r²SCAN ΔSCF on r²SCAN+rVV10 geometries gives a surface Pd atom (bonded to 9 Pd, and to O of the adsorbate; 0.1 Å above the adsorbate-free surface's top heavy atom) beside the adsorbed product of the step MoO2Cl2 → MoO2Cl* + Cl* on clean Pd(111) surface (adsorption density 0.95 nm⁻²) (remark: its lab check passed, but had no case like this; the product may have lower forms) a Pd 3d5/2 core-electron binding energy (CEBE) from E<sub>F</sub> on a scale anchored to one measured line of 335.05 eV, a Pd 3d5/2 BE shift from the substrate signal of -0.03 eV, an initial-state contribution to the Pd 3d5/2 core-level shift relative to the substrate peak of -0.07 eV and a core-hole screening contribution to the Pd 3d5/2 BE shift relative to the substrate signal of 0.04 eV.

a collision-limit estimate on ωB97M-V//PBE0-D3(BJ) gives the gas-phase reaction [InMe2Br]2 → 2 InMe2Br (remark: not checked against measurements) a log10 of an upper bound on the high-pressure rate constant in s⁻¹ at 200 °C of 5.3, a log10 of an upper bound on the high-pressure rate constant in s⁻¹ at 300 °C of 7.7 and a log10 of an upper bound on the high-pressure rate constant in s⁻¹ at 400 °C of 9.4.